1. monolayer MoS2 capped with amorphous HfO2, added Cl atom (bonded to 3 Mo at 2.45 to 2.46 Å; 1.5 Å into the monolayer MoS2 from the interface) at Cl on S's site with added H (charge +2; 0.6 Å into the monolayer MoS2 from the interface) in a stack: HSE06 on HSE06+D3(BJ) geometries (remark: one small model of the interface) intrinsic-atomic-orbital (IAO) charge of Cl (ground state) -0.06 e